{"formula": "ordered Hf0.5Zr0.5N", "sg": "P63/mmc", "xc": "GGA-PBEsol", "energy of formation [eV/atom]": -1.94}
{"formula": "ordered In0.5Ga0.5Se0.5Te0.5", "sg": "P3m1", "xc": "LDA", "remark": "doubtful: it includes the strain energy of another functional's geometry", "energy of formation [eV/atom]": -0.33}
{"formula": "ordered In2.5Ga0.5N2Sb", "sg": "Cm", "xc": "r²SCAN+SOC", "remark": "doubtful: it includes the strain energy of another functional's geometry", "energy of formation [eV/atom]": 0.05}
{"formula": "ordered Cs1.5K0.5LiSb", "sg": "Pm", "xc": "PET-MAD-S 1.6 (machine-learned potential)", "energy of formation [eV/atom]": -0.59}
{"formula": "barium thioaluminate", "sg": "P4/nbm", "xc": "GGA-PBEsol", "energy of formation [eV/atom]": -1.51}
{"formula": "Hf2Sn", "sg": "I4/mmm", "xc": "mBEEF", "energy of formation [eV/atom]": -0.36}
{"formula": "VSn2", "sg": "I4/mcm", "xc": "BEEF-vdW", "remark": "doubtful: it includes the strain energy of another functional's geometry", "energy of formation [eV/atom]": 0.01}
{"formula": "KPtO6I", "sg": "P312", "xc": "r²SCAN+D3(BJ)-ATM", "energy of formation [eV/atom]": -0.84}
{"formula": "Ag2Cr2TiSe6", "sg": "P-31m", "xc": "GGA-PBEsol", "energy of formation [eV/atom]": -0.51}
{"formula": "CaFe3O5", "sg": "Cmcm", "xc": "GGA-PBEsol", "remark": "doubtful", "energy of formation [eV/atom]": -1.61}
{"formula": "cadmium oxide", "sg": "I4/m", "xc": "MACE-MPA-0 (machine-learned potential)", "energy of formation [eV/atom]": -1.08, "experiment": "CdO (Fm-3m): formation enthalpy -254.6 kJ/mol (298 K)"}
{"formula": "Ru2Cu3Al5", "sg": "C2/m", "xc": "r²SCAN", "energy of formation [eV/atom]": -0.42}
{"formula": "TiTa", "sg": "Cmmm", "xc": "PET-OMat-S (machine-learned potential)", "energy of formation [eV/atom]": 0.08}
{"formula": "La4Sn3PbO4", "sg": "I4mm", "xc": "TM", "energy of formation [eV/atom]": -2.28}
{"formula": "Y4ScSe4", "sg": "I4/m", "xc": "r²SCAN", "energy of formation [eV/atom]": -1.73}
{"formula": "In2AlGa3P6", "sg": "Cm", "xc": "GGA-PBEsol", "energy of formation [eV/atom]": -0.21}
{"formula": "SrNiSn2Pb", "sg": "Imm2", "xc": "GGA-PBEsol", "energy of formation [eV/atom]": -0.41}
{"formula": "NbWSe4", "sg": "Pmma", "xc": "BEEF-vdW", "energy of formation [eV/atom]": -0.65}
{"formula": "AgBiF4", "sg": "P4/mmm", "xc": "PET-MAD-S 1.6 (machine-learned potential)", "energy of formation [eV/atom]": -2.15}
{"formula": "Ag7Sn3", "sg": "C2/m", "xc": "PET-OMat-S (machine-learned potential)", "energy of formation [eV/atom]": 0.00}
{"formula": "TiNb3C2As2", "sg": "P3m1", "xc": "HSE", "remark": "doubtful: it includes the strain energy of another functional's geometry", "energy of formation [eV/atom]": -0.90}
{"formula": "Sc10BC", "sg": "C2/m", "xc": "SOGGA", "remark": "doubtful: it includes the strain energy of another functional's geometry", "energy of formation [eV/atom]": -0.07}
{"formula": "SnSTe", "sg": "Pmc21", "xc": "r²SCAN", "remark": "doubtful: it includes the strain energy of another functional's geometry", "energy of formation [eV/atom]": -0.27}
{"formula": "Ti3Sn", "sg": "Cmcm", "xc": "HSE", "remark": "doubtful: it includes the strain energy of another functional's geometry", "energy of formation [eV/atom]": -0.32}
{"formula": "YGaI4", "sg": "C2/m", "case": "sheet, 1 layer", "xc": "HSE", "remark": "doubtful: it includes the strain energy of another functional's geometry", "energy of formation [eV/atom]": -1.28}
{"formula": "ordered Sc2Si0.5Ge1.5O7", "sg": "P1", "xc": "GGA-PBEsol", "energy of formation [eV/atom]": -2.79}
{"formula": "TiW3", "sg": "R-3m", "xc": "r²SCAN+rVV10+SOC", "energy of formation [eV/atom]": -0.03}
{"formula": "Ga4Al3P3As4", "sg": "R3m", "xc": "r²SCAN", "energy of formation [eV/atom]": -0.56}
{"formula": "ordered Sn0.2Ge0.4Si0.4", "sg": "C2/m", "xc": "LDA", "remark": "doubtful: it includes the strain energy of another functional's geometry", "energy of formation [eV/atom]": 0.07}
{"formula": "BaPdCuSb2", "sg": "P4/nmm", "xc": "HSE", "remark": "doubtful: it includes the strain energy of another functional's geometry", "energy of formation [eV/atom]": -0.79}
{"formula": "Co3Ni2", "sg": "R-3m", "xc": "GGA-PBEsol", "energy of formation [eV/atom]": 0.00}
{"formula": "ordered Hf0.5Zr0.5Se5", "sg": "Amm2", "xc": "LDA", "energy of formation [eV/atom]": -0.70}